* Ba2Sr2Ca3 [P-1], (010) surface, 17.0 Å film: r2SCAN+SOC (remark: doubtful: it includes the strain energy of another functional's geometry) surface formation energy 0.45 J/m^2
* Na₄InBr₅ [I4/m, No. 87], (100)-oriented surface, 4.8 Å thick layer: r2SCAN+D4 surface formation energy 0.25 J/m^2